Calculated properties

Within PBEsol on HSE06 geometries, a substitutional Se atom adjacent to a substitutional Au atom in diamond cubic silicon (charge +2, spin 1/2, about Cs symmetry, nucleus: Se with 3 Si at 2.43 Å and 1 Au at 2.71 Å, part of the defect, 4.18 Å from the atom with the most spin) (remark: the isotropic part lacks core polarization; in a test radical the isotropic part was over 25% off the all-electron value) is found to have an isotropic ⁷⁷Se hyperfine coupling a of -3.57 MHz and an axial ⁷⁷Se hyperfine coupling b (A∥ = a + 2b) of 3.39 MHz.